Simulation summary

gas-phase TS for protolytic formation of BBr(OH)2 from BBr2OH and H2O with release of HBr, reaction path with 2S+1 = 1 by ωB97X-D3(BJ) => H-Br distance (forming bond) 1.80 Å, H-Br Mayer bond order (forming bond) 0.44